DFT results

r2SCAN+rVV10 gives a surface Si atom (bonded to 3 Co and 3 Si, and to Cl of the adsorbate; level with the adsorbate-free surface's top heavy atom) beside intact adsorbed WCl5 on (111)-oriented CoSi₂ with a bare surface ending in the atomic planes Si, Co, Si (coverage = 0.91/nm2) (remark: may be in another magnetic state; at best metastable, as a reacted form is lower) a minimum Si–Co bond length of 2.27 Å, a largest bond length d(Si–Co) of 2.29 Å, a length of the shortest silicon–silicon bond of 2.56 Å, a maximum Si–Si bond length of 2.60 Å and a Si–Cl(ads) bond length of 2.16 Å.
DFT-r2SCAN predicts that the Hᵢ–Hᵢ pair in romarchite (stannous oxide) (charge 0, C4v symmetry, atom: the other of the defect's two H, with 1 H as neighbours) has a largest principal self-force constant with all other atoms frozen of 33.6 eV/Å², an on-site force constant along the intermediate principal axis (all other atoms fixed) of 0.78 eV/Å², an on-site force constant along the softest direction (all other atoms fixed) of 0.70 eV/Å² and a ΔZPE (H − D, harmonic approximation) of 60 meV.
optB88-vdW//rev-vdW-DF2 gives the reaction CH3OH* → CH3* + OH* on Rh(211) precovered with 1.7 (MeCp) per nm² (surface cell area 1.78 nm²) (remark: the same calculation in rev-vdW-DF2 missed its lab check on clean surfaces' barriers; the layer has a lower arrangement that the search missed; a lower path, on which other bonds change too, may exist; the clean surface's cell may differ in width) a transition-state destabilisation relative to the clean surface, both energies referenced to the gas (positive = less stable) of 0.23 eV.
rev-vdW-DF2 predicts that subsurface interstitial O under the Co/Si-terminated CoSi(100) surface (the most weakly bound atom of an adsorbed layer of 5.1 O atoms/nm² (4 per cell), with the others left on the surface, most stable site up to 2.15 Å deep) has an O vibrational frequency (lowest of three modes, frozen lattice) of 423 cm⁻¹, an O vibrational frequency (second highest of three modes, frozen lattice) of 507 cm⁻¹ and a highest of the three vibrational frequencies of O (host atoms fixed) of 667 cm⁻¹.
DFT-r2SCAN predicts that an O atom (bonded to 4 In; 3.62 Å from the defect) at interstitial H (charge -1; as H on metal; nearest metals Zn at 1.8 Å, In at 2.0 Å, In at 3.3 Å, In at 3.3 Å and In at 3.4 Å) in amorphous In-Zn-O with In:Zn = 5:1 (remark: such values missed their lab check; a learned potential made the glass; usually not the lowest form at this charge) has a C_Q (e²qQ/h) of ¹⁷O of 2.98 MHz and a η (EFG) of 0.79.
harmonic transition-state theory on r2SCAN+rVV10//rev-vdW-DF2 predicts that the decomposition HCOOH* → HCO* + OH* at 1.6 (EtCp) nm⁻² precoverage on Ir(211) (surface cell area 1.82 nm²) (remark: the same calculation in rev-vdW-DF2 missed its lab check on clean surfaces' barriers; any barrier to entering the layer is left out) has a decadic logarithm of the reactive sticking coefficient at 300 °C in the absence of blocking by the layer of 0.0.
TASK predicts that a vacant O site with NH introduced, near the interface of amorphous HfO₂ on amorphous In₂O₃ (distance from interface 1 into the amorphous In₂O₃: 1.3 Å) (remark: one site in one model; shallow levels aren't counted; the passivant doesn't stay bonded at the defect; the defect moves or rebonds away from this site; includes a wider rearrangement of the stack; a more oxidized form may be more stable; its depth differs with its charge) has a preferred charge state for a Fermi level at the valence band top of amorphous In₂O₃ of 6 e.
r2SCAN+rVV10 predicts that a single Mn atom adsorbed on Cu(111) at a biaxial strain of −3% (remark: this method missed its lab check on metal adatoms) has an adatom binding energy relative to the free atom (negative = bound) of -2.635 eV.
DFT-HSE06 gives the Rh(Mg) defect in normal spinel magnesium aluminum oxide a PL FWHM (300 K, electron capture, initial charge +1) of 0.84 eV.
r2SCAN on HSE06 geometries gives the Mn(Ga)–P(N) pair in hexagonal gallium(III) nitride (charge +1, spin 3/2, about Cs symmetry, nucleus: Ga with 4 N at 1.93 to 1.95 Å, 3.29 Å from the atom with the most spin, mean of 2 alike) a ⁶⁹Ga quadrupolar coupling constant CQ of 6.67 MHz and an integrated spin magnetization in the atom's Voronoi volume of 0.012 electrons.
r2SCAN+rVV10 on rescaled rev-vdW-DF2 geometries predicts that In_Ru in Ru(10-11) (site depth 2.3 Å) (remark: the same calculation in rev-vdW-DF2 missed its lab check on pure metals) has an E_subst for In replacing Ru, with μ(In) = E(InH₃, gas) − (3/2)E(H₂, gas) and μ(Ru) = E(solid Ru) per atom of -0.82 eV and a segregation energy relative to the equivalent site 4.4 Å below the surface (negative if this site is favored) of 0.30 eV.
r2SCAN on r2SCAN+rVV10 geometries predicts that 2H-MoTe₂ (space group P63/mmc) with Se replacing 1% of the Te atoms (2.6×10²⁰ cm⁻³) (layered bulk, neutral dopants in a periodic supercell, undoped r2SCAN+rVV10 lattice parameters, without SOC) (remark: not checked against measurements) has a change in VBM energy due to doping, with the host atom cores as reference of 0.003 eV, a remaining spectral weight at the top of the valence band of 100 %, a Se character at the top of the valence band of 0.3 %, a ΔE_CBM (doped minus undoped, host cores aligned) of 0.004 eV, a spectral weight retained by the conduction band edge of 100 % and a percentage contribution of selenium to the conduction band minimum (CBM) of 0.2 %.
ωB97M-V/SMD//B3LYP-D4 gives germanium–fluorine bond scission in Ge(OH)₃-F on reaction with HF₂⁻ under aqueous conditions (3 added explicit waters, c(etchant) = 1 mol/L, along the associative path) (remark: this method missed its lab check) a ΔEel(separated reactants → reactant complex) of -65.9 kJ/mol, a ΔEel(separated reactants → TS1, Ge–F formation + H transfer) of -53.9 kJ/mol, a ΔE_elec of the intermediate (adduct) vs. separated reactants of -92.1 kJ/mol, an electronic energy of TS2 (Ge-F bond cleavage and H transfer) relative to the separated reactants of -56.7 kJ/mol and an electronic energy change from the isolated reactants to the product complex of -86.9 kJ/mol.
r2SCAN+rVV10 gives the reaction Mg-O + NH3 → Mg-NH2 + H-O of one molecule with one Mg-O bond in glassy CaMgSi₂O₆ (at one 1.96 Å bond picked as typical, with the attacked Mg bonded to 4 O, and the leaving O to 1 Si, 1 Mg and 1 Ca at angles of 104° and 127° to the bond, at the transition state) (remark: a learned potential made the glass; other bonds change too; the attacked bond doesn't fully break) a net atomic charge on the attacked Mg (Bader) of 1.69 e, an AIM charge on the departing oxygen atom of -1.48 e, a Bader charge of the nitrogen from the molecule of -1.56 e and a q_Bader(transferred H) of 0.62 e.
RPBE//rev-vdW-DF2 predicts that the reaction WOF4(g) + H2(g) + 4/3 NH3(g) → W(s) + 2/3 N2(g) + H2O(g) + 4 HF(g) (remark: this method missed its lab check, putting depositions too far uphill) has an electronic energy of reaction of 3.15 eV, a reaction free energy ΔG(T = 200 °C, pi = 1 bar for each gas) of 1.60 eV, a reaction free energy ΔG(T = 300 °C, pi = 1 bar for each gas) of 1.27 eV and a reaction free energy ΔG(T = 400 °C, pi = 1 bar for each gas) of 0.94 eV.
r2SCAN on HSE06 geometries gives the Ir(Si) defect in zinc-blende SiGe (space group F-43m) (an ordered alloy, charge 0, spin 1/2, about C3v symmetry, nucleus: Si with 4 Ge at 2.39 to 2.40 Å, 4.03 Å from the atom with the most spin, mean of 3 alike) an integrated spin magnetization in the atom's Voronoi volume of 0.047 electrons.